First-principles data

Compound, System, Theory, Remark, Energy relative to the wurtzite phase [meV per formula unit]
B1-phase Al0.83Sc0.17N with Gd occupying 8.33% of cation sites, "fully relaxed Al36Sc8Gd4N48 supercell, one special quasi-random structure", HSE06 on r2SCAN+rVV10 geometries, the same calculation in r2SCAN+rVV10 missed its lab check, 270.3